Simulation summary

We ran r2SCAN+rVV10 on the band of the O-H stretch of weakly hydrogen-bonded OH bonded to Hf and Si (one mode per cell) at the reacting site after the step O-HfCl3* + tBuOH → O-HfCl2(OtBu)* + HCl (earlier: HfCl4 binds at O-H and loses Cl as HCl) on alpha-cristobalite SiO₂ (101) surface carrying 4.9 × 10¹⁴ single silanols/cm² (simulation cell of 1.6 nm²) (remark: the product may have lower forms) and found that its mean length of the stretching bonds is 0.973 Å, its Cartesian force constant between the bond's two atoms (along the bond) is 44.7 eV/Å² and its hydrogen-bond length from H to O is 2.41 Å.